First-principles data

formula; symmetry; functional; formation energy [eV per atom]
Zr8O15; Pmm2; DFT (r2SCAN); -3.60
Lu2(CN2)3 (lutetium carbodiimide); C2/m; DFT (r2SCAN); -0.90